DFT results

BaAuGaSn2 in I4mm, no. 107 / HSE06 / computed E_gap: 0.00 eV
CaPbF6 in Fm-3m, at 6 GPa / GLLB-SC (remark: doubtful: the k-points may have missed a band edge, or a crossing of bands) / computed E_gap: 7.66 eV
Al3N2P in Imm2, no. 44, +0.8% biaxial strain in the (001) plane / HSE06 / computed E_gap: 0.56 eV
WMoSSe3 in Pmn2_1, no. 31 / HISS / computed E_gap: 1.45 eV
CaCdZn2Te4 in P-4m2, no. 115 / PBE0 / computed E_gap: 2.61 eV
L10 manganese aluminum, -0.8% biaxial strain in the (110) plane / HSE03 / computed E_gap: 0.00 eV
YPdAl5 in P4/mmm, on the lattice of YNiAl5 / r2SCAN+rVV10 / computed E_gap: 0.00 eV
TaCoSn in F-43m, on the lattice of VCoSn / LDA / computed E_gap: 1.14 eV